Simulation summary

ordered Sn0.75Si0.25C [P-43m] by GGA-PBE => orientationally averaged effective hole mass (harmonic average) 0.513 mₑ, Hill shear modulus 99.58 GPa, VRH-averaged elastic modulus E 242.4 GPa, stiffness matrix element C11 232.5 GPa, stiffness matrix element C12 97.98 GPa, stiffness matrix element C44 129.6 GPa
ordered Na3.5Li0.5B2O5 [P1] by GGA-PBE (remark: doubtful) => orientationally averaged effective hole mass (harmonic average) 6.719 mₑ
Li2BiAsO6 [R3] by GGA-PBE (remark: doubtful) => orientationally averaged effective hole mass (harmonic average) 4.180 mₑ
PbHgTe2 [R3m], 2D slab, 1L nanosheet by r2SCAN+D3(BJ) => orientationally averaged effective hole mass (harmonic average) 0.113 mₑ
MoW3S8 [R3m], sheet, 1 layer by PBE+D3(BJ) => orientationally averaged effective hole mass (harmonic average) 0.456 mₑ
GaBAs2 [P-4m2] by r²SCAN => orientationally averaged effective hole mass (harmonic average) 0.172 mₑ
In2Ga2AlP5 [Cm] by PBE+D3 => orientationally averaged effective hole mass (harmonic average) 0.217 mₑ
cubic ZnIn2S4 [Fd-3m] by SCAN => orientationally averaged effective hole mass (harmonic average) 0.980 mₑ
ordered InSe0.5S0.5 [P3m1] by GLLB-SC => orientationally averaged effective hole mass (harmonic average) 0.260 mₑ
Al3AsP2O12 [C2] by revPBE+D3(BJ) (remark: doubtful) => orientationally averaged effective hole mass (harmonic average) 7.644 mₑ
ordered Mg1.5CdZn0.5BeS4 [P2] by TPSS (remark: doubtful) => orientationally averaged effective hole mass (harmonic average) 0.661 mₑ
rhombohedral BN, 2D slab, 2 monolayers by DFT-LDA => orientationally averaged effective hole mass (harmonic average) 1.341 mₑ
ordered Ba0.25Ca0.75ZrO3 [P-42m] by GGA-PBEsol => orientationally averaged effective hole mass (harmonic average) 0.998 mₑ
MgScGaO4 [R3m] by DFT-LDA => orientationally averaged effective hole mass (harmonic average) 1.461 mₑ
ScGa3O6 [R3] by DFT-LDA (remark: doubtful) => orientationally averaged effective hole mass (harmonic average) 2.253 mₑ
Sb2Se3 [Pnma] by DFT-LDA => orientationally averaged effective hole mass (harmonic average) 0.387 mₑ
MoSSe [Cm], 2D slab, 1L nanosheet by rev-vdW-DF2 => orientationally averaged effective hole mass (harmonic average) 0.644 mₑ
Sr4Hf2ZrTiO12 [P4/m] by GGA-PBEsol (remark: doubtful) => orientationally averaged effective hole mass (harmonic average) 2.158 mₑ
HfSSe [C2/m], 2D slab, 2 monolayers by r2SCAN+D3(BJ) => orientationally averaged effective hole mass (harmonic average) 0.228 mₑ
Y2In2AlN5 [Imm2] by GGA-PBE (remark: doubtful) => orientationally averaged effective hole mass (harmonic average) 0.563 mₑ
ordered Hf0.5Zr0.5Se2 [P2/c], 2D slab, 1L nanosheet by r2SCAN+D3(BJ) => orientationally averaged effective hole mass (harmonic average) 0.197 mₑ
Si2GeO6 [C2] by r²SCAN (remark: doubtful) => orientationally averaged effective hole mass (harmonic average) 3.316 mₑ
Cs5AgS3 [P-62m] by GGA-PBE => orientationally averaged effective hole mass (harmonic average) 2.321 mₑ
P-AuBr, 2D slab, 1L nanosheet by DFT-LDA (remark: doubtful) => orientationally averaged effective hole mass (harmonic average) 0.799 mₑ
ordered GeS0.25Se0.75 [Pm] by DFT-LDA => orientationally averaged effective hole mass (harmonic average) 0.614 mₑ
CdSnO3 [C2/m] by DFT-LDA (remark: doubtful) => orientationally averaged effective hole mass (harmonic average) 3.045 mₑ
SnSSe [P3m1] by PBE+D3(BJ) => orientationally averaged effective hole mass (harmonic average) 0.742 mₑ
InAlO3 [R32] by r²SCAN (remark: doubtful) => orientationally averaged effective hole mass (harmonic average) 1.801 mₑ
SnSiO4 [P21] by PBE+D3(BJ) (remark: doubtful) => orientationally averaged effective hole mass (harmonic average) 4.635 mₑ
rucklidgeite (PbBi2Te4) [R-3m] by rVV10 => orientationally averaged effective hole mass (harmonic average) 0.112 mₑ
CsRb5O6 [Imm2] by GGA-PBEsol => orientationally averaged effective hole mass (harmonic average) 2.334 mₑ, Hill shear modulus 9.99 GPa, VRH-averaged elastic modulus E 26.79 GPa, highest zone-center phonon frequency of the computed cell 843.7 cm⁻¹, mixing enthalpy with respect to Immm CsO and Immm RbO 3.924 meV per atom, Voigt-Reuss-Hill Poisson ratio ν_VRH 0.341
Ba3Sr2Ta2Nb2O15 [P3m1] by GGA-PBE => orientationally averaged effective hole mass (harmonic average) 1.473 mₑ